Calculated properties

[DD-PBE0 on HSE06 geometries] wurtzite aluminum nitride, Zn–Ge defect pair (Zn_Al–Ge_Al), charge +1, spin 1/2, about C1 symmetry, nucleus: Al with 4 N at 1.86 to 1.90 Å, 1.9 Å from the atom with the most spin: ²⁷Al nuclear quadrupole coupling constant (NQCC) = -3.99 MHz, site spin magnetisation (Voronoi-cell integration) = -0.001 electrons